r2SCAN with spin–orbit coupling predicts that hole carriers in HoNaS₂ in R3̄m, no. 166 has a Seebeck coefficient S at T = 300 K and doping concentration 1e+18 cm⁻³ of 519 μV/K, a Seebeck coefficient S at T = 300 K and doping concentration 1e+19 cm⁻³ of 326 μV/K, a Seebeck coefficient S at T = 300 K and doping concentration 1e+20 cm⁻³ of 173 μV/K and a Seebeck coefficient S at T = 300 K and doping concentration 1e+21 cm⁻³ of 88 μV/K.
HSE06 with spin–orbit coupling gives electron carriers in Sc₄Y₃LaO₁₂ in Pm, no. 6 a Seebeck coefficient S at T = 300 K and doping concentration 1e+18 cm⁻³ of -638 μV/K, a Seebeck coefficient S at T = 300 K and doping concentration 1e+19 cm⁻³ of -440 μV/K, a Seebeck coefficient S at T = 300 K and doping concentration 1e+20 cm⁻³ of -245 μV/K and a Seebeck coefficient S at T = 300 K and doping concentration 1e+21 cm⁻³ of -85 μV/K.